Computed values

[HSEsol] V8W in I4/mmm: N(E) within ~0.4 eV of E_F = 1.044 states/eV per atom
[r2SCAN+D3(BJ)] IrLi2I5Br in Cm (remark: doubtful: the cells may be in different spin or electronic states, so their differences needn't come from the stated change): N(E) within ~0.4 eV of E_F = 0.635 states/eV per atom, mixing enthalpy with respect to P-31m Li2IrBr6 and P-31m Li2IrI6 = -0.162 meV atom⁻¹
[DFT (r2SCAN)] Mo4W5Cr3V2Ta2 in I-42m: N(E) within ~0.4 eV of E_F = 0.501 states/eV per atom, mixing enthalpy with respect to P-4m2 TaVW4Mo2 and P-4m2 TaVCr4Mo2 = 43.00 meV atom⁻¹
[LDA (VWN)] Co7Fe6Mn in P2/m, Fe-site Ag (Ag_Fe) (site 1 of 3), with 16.7% silver: N(E) within ~0.4 eV of E_F = 1.135 states/eV per atom, spin polarization around the Fermi energy = -38.53 %, net spin magnetic moment per cell = 26.89 μ_B, largest single-site spin moment (m_max) = 2.551 μ_B
[rSCAN] Ag2Au3 in P4/m, neutral Ag-on-Au antisite defect (Ag_Au) (next to 8 Ag and 4 Au), 30-atom supercell: N(E) within ~0.4 eV of E_F = 0.249 states/eV per atom
[DFT (PBEsol)] Ga2Co3IrMn2 in P-4m2, neutral Co-on-Mn antisite defect (Co_Mn), 32-atom supercell: N(E) within ~0.4 eV of E_F = 0.687 states/eV per atom, spin polarization around the Fermi energy = 33.67 %, net spin magnetic moment per cell = 32.74 μ_B, largest single-site spin moment (m_max) = 2.828 μ_B
[AM05] Au3In4Sn2 in P-3m1, neutral Sn interstitial, 36-atom cell: N(E) within ~0.4 eV of E_F = 0.360 states/eV per atom
[DFT (r2SCAN)] Sn3Rh6SrAs in P-6m2, neutral Sn vacancy defect (v_Sn), 33-atom supercell: N(E) within ~0.4 eV of E_F = 0.541 states/eV per atom
[hybrid DFT (HSE06)] epsilon-TaN in P-62m, Ta-site La (La_Ta) (6-fold site), on 1 of 18 sublattice sites: N(E) within ~0.4 eV of E_F = 0.106 states/eV per atom
[HSE12s] Ga4Ag8Sr in C2/m: N(E) within ~0.4 eV of E_F = 0.263 states/eV per atom
[hybrid DFT (HSE06)] Al12Sr in I4/mmm, neutral Sr vacancy defect (v_Sr), 52-atom supercell: N(E) within ~0.4 eV of E_F = 0.358 states/eV per atom
[HISS] AuNi3La2As4 in P-4m2, neutral As vacancy defect (v_As) (site 3 of 3), 40-atom supercell: N(E) within ~0.4 eV of E_F = 0.307 states/eV per atom
[HSEsol] Sc4IrNiCu2 in R-3m, neutral Sc-on-Cu antisite, 32-atom cell: N(E) within ~0.4 eV of E_F = 0.533 states/eV per atom
[r2SCAN+SOC] NiPt4Ca2Ge3 in P-4m2, neutral H in an interstitial position (H_i), 30-atom supercell: N(E) within ~0.4 eV of E_F = 0.549 states/eV per atom
[DFT-LDA] FeMn3Si4 in R3, neutral Si vacancy defect (v_Si) (next to 1 Fe, 6 Mn and 6 Si), 32-atom supercell: N(E) within ~0.4 eV of E_F = 1.012 states/eV per atom, spin polarization around the Fermi energy = -15.20 %, net spin magnetic moment per cell = 13.32 μ_B, largest single-site spin moment (m_max) = 1.302 μ_B
[DFT (PBEsol)] Mo3B2 in P4/mbm: N(E) within ~0.4 eV of E_F = 0.517 states/eV per atom